First-principles data

## AlGe5 (P-1)
r2SCAN results
atomic volume: 22.7 A^3/atom

## Ba4Ca3MgSi4 (Pm)
r2SCAN results
atomic volume: 31.8 A^3/atom

## AuVCl6 (P-1)
r2SCAN+U+rVV10 results
atomic volume: 27.4 A^3/atom

## LiMnNi4Ga2 (Pmmm)
r2SCAN results
atomic volume: 11.8 A^3/atom